We ran MACE-MPA-0 (machine-learned potential) on Zn2GaPN4 (#82) and found that its lowest ω_opt(Γ) (< 0 if imaginary) is 160.9 cm^-1.
We ran PBEsol on Sc3BiO (#221) and found that its lowest ω_opt(Γ) (< 0 if imaginary) is 131.3 cm^-1.
When Sn6SiO8 (#216) is calculated with SevenNet-0 (machine-learned potential), the lowest ω_opt(Γ) (< 0 if imaginary) is -67.20 cm^-1.
We ran PET-OMat-S (machine-learned potential) on Ag2HgGeSe3Te (#8) and found that its lowest ω_opt(Γ) (< 0 if imaginary) is 21.46 cm^-1.
When VAg8 (I4/mmm) is calculated with PET-OMat-S (machine-learned potential), the lowest ω_opt(Γ) (< 0 if imaginary) is 81.31 cm^-1.
We ran PET-OMat-S (machine-learned potential) on ZrV2S (#63) and found that its lowest ω_opt(Γ) (< 0 if imaginary) is 135.4 cm^-1.
When Cu2AlBSe4 (#40) is calculated with PET-OMat-S (machine-learned potential), the lowest ω_opt(Γ) (< 0 if imaginary) is 44.54 cm^-1.
When Al2SeS (P-6m2) is calculated with LDA, the lowest ω_opt(Γ) (< 0 if imaginary) is 24.56 cm^-1.